1. C15H19CuN3O2 (space group P-1): r²SCAN+rVV10 main component V_zz of the EFG tensor at Cu -0.53 ×10²¹ V/m², asymmetry parameter of the electric field gradient at Cu 0.41, magnitude of the Cu quadrupole coupling constant 2.84 MHz, max. NQR freq. (Cu) 1.46 MHz
2. UCs2O2Br4 (space group P21/c): r²SCAN+rVV10 main component V_zz of the EFG tensor at Cs 1.58 ×10²¹ V/m², asymmetry parameter of the electric field gradient at Cs 0.74, magnitude of the Cs quadrupole coupling constant 0.131 MHz, max. NQR freq. (Cs) 0.027 MHz, main component V_zz of the EFG tensor at U 65.6 ×10²¹ V/m², asymmetry parameter of the electric field gradient at U 0.03